Q: What does r2SCAN give for GaN:Sc (12.5 cat%), layered hexagonal structure with the layers fixed flat (zero stress, one Ga₄₂Sc₆N₄₈ special quasirandom structure (SQS)) (remark: not checked against measurements)?
A: The energy relative to the wurtzite phase is 381.7 meV per formula unit.

Task: estimate the HSE06 on r²SCAN geometries result for an In atom (bonded to 4 O; 3.24 Å from the defect) at interstitial H (charge +1; as a hydroxyl; nearest metals Zn at 2.5 Å, In at 2.6 Å, Zn at 2.6 Å, In at 2.8 Å and In at 3.0 Å) in amorphous InGaZnO4 of low density (4.75 g/cm³) (remark: such values missed their lab check, which had only other elements; a learned potential made the glass).
Answer: quadrupole coupling C_Q of ¹¹⁵In 355 MHz

Task: estimate the r²SCAN+rVV10//rev-vdW-DF2 result for *SiH₃Cl → *SiH₃ + *Cl over Mo(111) (remark: not checked against measurements).
Answer: reaction energy (each species adsorbed separately) -2.35 eV

Q: What does transition-state theory on ωB97M-V//r²SCAN+rVV10 with a CCSD(T) cluster correction give for the reaction NH3(g) + H* → NH2* + H2(g) (exchange with a surface group; the two bonds swap partners) at a surface Si atom on H-covered 4H-SiC(0001) (0.98 nm² cell) (remark: not checked against measurements)?
A: The log10 of the rate of crossing the barrier in s⁻¹ (from the gas at 1 Torr, per free site, 1100 °C) is -3.7, the log10 of the rate of crossing the barrier in s⁻¹ (from the gas at 1 Torr, per free site, 1350 °C) is -2.7 and the log10 of the rate of crossing the barrier in s⁻¹ (from the gas at 1 Torr, per free site, 1600 °C) is -1.9.

Task: estimate the rev-vdW-DF2 with spin-orbit coupling result for a nanosheet of InSe with 3 quadruple layers arranged as AbbA BccB CaaC (stacking written from the bottom layer up, anion sites capitalized) (remark: not checked against measurements).
Answer: share of the conduction band minimum on layer 2 from the bottom 36 % and share of the conduction band minimum on layer 3 from the bottom 34 %

Q: What does HSE06 give for an O dangling bond (backed by one Si) near the interface of SiO2 on Si(001) (model 2) (3.8 Å into the amorphous SiO2 from interface 2) (remark: one site in one model; one charge is only metastable; its depth differs with its charge; this method missed its lab check)?
A: The transition level above valence band of Si (0/-1) is -0.39 eV.

Q: What does ωB97M-V/SMD//B3LYP-D4 give for the third transition structure along the Si–N scission pathway for the aqueous reaction of H₃PO₄ with silicon nitride modeled as a Si(NH₂)F₂-NHSiH₃ cluster (3 further explicit waters, etchant at 1 mol/L, associative path; at this point: H transfer)?
A: The Si-N Wiberg bond order (bond to the leaving group) is 0.60, the intrinsic atomic orbital charge on the central Si is 1.86 e and the intrinsic atomic orbital charge on the leaving N is -1.10 e.

Task: estimate the r²SCAN+rVV10 result for the Pt(111)/w-Al₀.₆₇Sc₀.₃₃N(0001)/Pt(111) capacitor in short circuit (8 cation planes thick, ordered alloy with zigzag chains of the rarer cation, fcc Pt strained to fit the film, abrupt single-domain model, with 1/3 N removed and 1/3 O added for each outermost cation at its top interface, polarized away from the top interface, planes counted from the interface that the polarization points away from) (remark: not checked against measurements).
Answer: out-of-plane polar cation-anion offset in cation plane 2 0.52 Å, out-of-plane polar cation-anion offset in cation plane 3 0.52 Å, out-of-plane polar cation-anion offset in cation plane 4 0.51 Å, out-of-plane polar cation-anion offset in cation plane 5 0.51 Å, out-of-plane polar cation-anion offset in cation plane 6 0.51 Å and out-of-plane polar cation-anion offset in cation plane 7 0.51 Å

Task: estimate the transition-state theory on r²SCAN+rVV10 result for the reaction O-[C8H11O2Si]* + MoO2Cl2 → O-MoOCl2(O[C8H11O2Si])* at a full inhibitor layer of trimethoxy(phenyl)silane (bound by SiPh(OMe)3 + H* → SiC8H11O2* + CH4O; 2.1 per nm²) on amorphous SiO2 with 4.1 OH per nm² (1.45 nm² cell, gas at 10 Pa) (remark: not checked against measurements; one patch of a glass that a learned potential made; the product can fall back, so it assumes a further step that takes 1 s; the slab has a lower form; with estimated vibrations).
Answer: log10 of the net rate per site in s⁻¹, ignoring competing reactions (250 °C) -7.5, log10 of the net rate per site in s⁻¹, ignoring competing reactions (400 °C) -8.7 and log10 of the net rate per site in s⁻¹, ignoring competing reactions (550 °C) -9.6

Q: What does r²SCAN+rVV10 give for methanol adsorbed on clean In₀.₅Ga₀.₅As(110) (molecular adsorbate, areal density 0.69 nm⁻²) (remark: the alloy is an ordered stand-in)?
A: The deformation energy of the surface is 0.14 eV, the deformation energy of the adsorbate is 0.03 eV, the interaction energy of the deformed adsorbate and surface is -1.20 eV, the nonlocal dispersion term of the adsorption energy is -0.17 eV, the zero-point energy change on adsorption is 0.05 eV and the highest harmonic wavenumber of the adsorbate is 3418 cm-1.

Task: estimate the r²SCAN with semicore states result for an O atom (bonded to 3 In at 2.04 to 2.10 Å) (the 3rd highest in coupling of 3 such) in In₂O₃ in the amorphous state (defect-free, melt-quenched sample 1) (remark: such values missed their lab check; a learned potential made the glass).
Answer: quadrupole coupling C_Q of ¹⁷O 3.55 MHz

Task: estimate the r²SCAN with semicore states result for an O atom (bonded to 2 Ga and 1 Zn at 1.87 to 2.03 Å) in In-Ga-Zn oxide (amorphous, 1:2:1 metal atomic ratio) (defect-free, melt-quenched sample 3) (remark: such values missed their lab check; a learned potential made the glass).
Answer: quadrupole coupling C_Q of ¹⁷O 4.71 MHz

Q: What does RPBE ΔSCF on r²SCAN+rVV10 geometries give for an O atom (bonded to H and C, and to Ir of the surface) of intact adsorbed hexafluoroacetylacetone (enol) on (111) surface of iridium with 25% of its fcc hollows occupied by oxygen in a 2×2 superstructure (adsorbate coverage of 0.98 per nm²) (remark: not checked against measurements; a bond of the surface opens)?
A: The core-level O 1s binding-energy shift (relative to O bonded to H and C in gaseous Hhfac, after adding the adsorbate-free surface's work function) is -2.12 eV.

Q: What does r2SCAN give for an O atom (bonded to 4 In; 2.81 Å from the defect) at interstitial H (charge +1; as a hydroxyl; nearest metals In at 2.6 Å, Ga at 2.6 Å, In at 2.7 Å, Ga at 2.7 Å and Ga at 3.0 Å) in In-Ga-Zn oxide (amorphous, 2:2:1 metal atomic ratio) (remark: not checked against measurements; a learned potential made the glass; without the cell's charged background, about 0.2 eV higher per unit of positive charge; with the core hole its sign may differ)?
A: The initial-state O 1s binding-energy shift (relative to its element's mean in the defect-free film) is 0.30 eV and the initial-state O 1s binding-energy shift (relative to the same atom without the defect) is 0.16 eV.

Task: estimate the RPBE//rev-vdW-DF2 result for a (0001) slab of Ni₂Al₃ (#164) (outer planes as cut: Ni/Al/Al/Ni at depths of 0.0/1.0/2.4/3.5 Å, axes: 4.0 × 4.0 × 4.9 Å) (remark: not checked against measurements).
Answer: work function 4.1 eV

Q: What does RPBE ΔSCF on r²SCAN+rVV10 geometries give for a Mo atom (in C5MoO5; bonded to 5 C, and to 2 Si and Co of the surface) of reacted Mo(CO)6 (split into C5MoO5 (on Co and Si) and CO (on Co)) on bare CoSi2(111), ending in a Si-Co-Si trilayer (coverage 0.91 per nm²) (remark: its lab check passed, but had no case like this; its calibration, in a metal, may not carry over; other products may be lower; less sure for a transition metal in a compound)?
A: The core-level Mo 3d5/2 binding energy (from the Fermi level, calibrated to one measured line) is 228.08 eV.

Task: estimate the HSE06 on r²SCAN geometries result for Te_N at the (0001) I2 stacking fault in AlN (#186) (defect charge of +1) (remark: not checked against measurements).
Answer: segregation energy (on the site nearest the fault plane, negative if bound, from the side of the polar fault on which the guest's energy is lower) -0.171 eV

Q: What does r²SCAN ΔSCF on r²SCAN+rVV10 geometries give for a surface Al atom (bonded to 3 O, and to N of the adsorbate; 0.3 Å above the adsorbate-free surface's top heavy atom; one of 3 alike) beside intact adsorbed Hf(NEtMe)4 on clean α-Al₂O₃(0001) surface (adsorbate coverage of 0.73 per nm²) (remark: its lab check passed, but had no case like this)?
A: The core-level Al 2p3/2 binding-energy shift (relative to the substrate's own line) is -0.70 eV, the initial-state part of the Al 2p3/2 shift (relative to the substrate's own line) is -0.80 eV and the final-state (screening) part of the Al 2p3/2 shift (relative to the substrate's own line) is 0.10 eV.

Task: estimate the r²SCAN+rVV10 result for Pca2₁ HfO₂ (biaxial strain -1% in the (001) film plane, domain-wall-free switching along the path that swaps polar and spacer layers) (remark: this method missed its lab check; real films switch at far lower fields).
Answer: intrinsic coercive field from the path's steepest slope (forward) 20.4 MV/cm and intrinsic coercive field from the path's steepest slope (backward) 20.3 MV/cm

Q: What does HSE06-D3(BJ)//r²SCAN+rVV10 give for the etch step (*Si)SiF3 + HF(g) + H2O(g) → *SiH + H2O(g) + SiF4(g) (HF breaking the last Si-Si back bond, with H2O as the proton's relay; once the site has reacted with 2 HF) on Si0.5Ge0.5(100)-(2×1), with one H on each dimer atom (at the Si that starts bonded to F at 1.58, F at 1.59, F at 1.59 and Si at 2.33 Å, whose 2.33 Å bond breaks, 1.22 nm² cell) (remark: r2SCAN+rVV10 missed its lab check on barriers; a higher saddle may lie on the way; one random arrangement of the alloy; the saddle covers only a later part of the step)?
A: The activation barrier (from the adsorbed state) is 1.57 eV and the transition-state energy (relative to the separated reactants) is 0.87 eV.

Task: estimate the B3LYP-D4/C-PCM with no outer waters result for the aqueous [Zn(HCO₃)(OH)(H₂O)₃] complex (trigonal bipyramidal, singlet, ligand bound by 1 O, protonated at O; ligand, in any protonation state: carbonate).
Answer: O-H bond length of the most positive H 0.971 Å, zero-point energy 297.4 kJ/mol and coordination number of Zn 5

Task: estimate the PBEsol result for P42/nmc Hf₀.₅Zr₀.₅O₂ containing 6.25 cation% La, 6.25 cation% Ga and compensating vacancies on 3.12% of O sites (zero stress, one Hf₁₄Zr₁₄La₂Ga₂O₆₂ special quasirandom structure (SQS)) (remark: not checked against measurements; the tetragonal cell is distorted, and is tetragonal only on average; the cell is held, and may deform if free).
Answer: mean optical permittivity 5.24

Task: estimate the harmonic transition-state theory on rev-vdW-DF2 result for breakup of surface-bound O₂ into 2 adsorbed O on NbSi₂(101̄2) terminated by Si (remark: this method missed its lab check on barriers; it probably has a faster way to split; no saddle, as the path falls straight to the products).
Answer: log10 of the forward rate constant in s⁻¹ (200 °C) 13.0, log10 of the forward rate constant in s⁻¹ (300 °C) 13.1, log10 of the forward rate constant in s⁻¹ (400 °C) 13.1 and log10 of the reaction probability per collision from the gas (300 °C) 0.0

Task: estimate the r²SCAN+rVV10//rev-vdW-DF2 result for the reaction Ru(PhEt)(chd)* + O* → Ru(cyclo[C(CHCH3)CHCHCHCHCH])(chd)* + OH* on Ru(10-11) (PhEt: ethylbenzene, chd: 1,3-cyclohexadiene) (remark: the same calculation in rev-vdW-DF2 missed its lab check).
Answer: activation barrier from the separately adsorbed reactants 1.69 eV